Calculated properties

crystal; system; functional; remark; result
InGaZnO4 (amorphous, low density, 4.75 g/cm³); O atom (neighbours Ga at 1.88 Å (which has 4 O), Ga at 2.03 Å (5 O), In at 2.22 Å (5 O), In at 2.27 Å (5 O)), no defects, quench #3, broadening = 1 eV, energy calibrated to expt. ZnO peak; LAK with a full core hole on r2SCAN geometries; "such values missed their lab check; a learned potential made the glass"; "onset of the O K-edge absorption (where the cross-section reaches 0.25 Mb) 532.03 eV; centroid of the O K-edge absorption (over 528 to 548 eV) 538.84 eV; peak energy of the O K-edge absorption (1st of 5 peaks) 534.0 eV; peak energy of the O K-edge absorption (2nd of 5 peaks) 535.6 eV; peak energy of the O K-edge absorption (3rd of 5 peaks) 538.6 eV; peak energy of the O K-edge absorption (4th of 5 peaks) 540.4 eV"
a 4-atom In cluster on α-cristobalite SiO2(101) with 4.9 single silanols per nm²; lowest heaped or upright form; r2SCAN+rVV10; -; "shortest In-In distance within the cluster 2.79 Å; shortest distance to a surface O atom 2.46 Å; net Bader charge on the cluster 0.16 e; net Hirshfeld spin moment on the cluster 0.0 μB; adhesion energy against the free cluster frozen in this shape (positive if bound) 0.68 eV"